Computed values

* amorphous SiO2 with 4.1 OH per nm², reaction [C4H7O2]* + HfCp(NMe2)3 → NMe2* + [C4H7O2]Hf(C5H5)(NMe2)2 (HfCp(NMe2)3 = (cyclopentadienyl)tris(dimethylamido)hafnium) at a full inhibitor layer of butanoic acid (bound by nPrCOOH + OH* → C4H7O2* + H2O; 3.4 per nm²), 1.45 nm² cell, gas at 10 Pa: transition-state theory on optB88-vdW//r2SCAN+rVV10 (remark: not checked against measurements; from a constrained structure, not a true saddle; one patch of a glass that a learned potential made; the slab has a lower form; with estimated vibrations) log10 of the net rate per site in s⁻¹ at 150 °C, for this reaction in the absence of competing ones -18.1, log10 of the net rate per site in s⁻¹ at 250 °C, for this reaction in the absence of competing ones -15.6, log10 of the net rate per site in s⁻¹ at 350 °C, for this reaction in the absence of competing ones -13.9